DFT results

| compound | symmetry | method | B0 [GPa] |
|---|---|---|---|
| Mg2Zn4S2TeSe3 | C2 | DFT-PBEsol | 59 |
| Zr5NbAu2 | P-4m2 | PET-OMat-S (machine-learned potential) | 120 |
| Cs2Zn2AsSb | P-6m2, no. 187 | DFT-PBEsol | 29 |
| YZrAs | P4/nmm | PET-MAD-S 1.6 (machine-learned potential) | 76 |
| Ga3BNAs3 | Cm, no. 8 | MACE-MPA-0 (machine-learned potential) | 58 |
| Ga2Al2PSbAs2 | Fmm2, no. 42 | revPBE0+SOC | 70 |
| GaAl2NAs2 | Imm2 | DFT-PBEsol | 91 |
| LaNi2Ga | R-3m, no. 166 | PET-OMat-S (machine-learned potential) | 81 |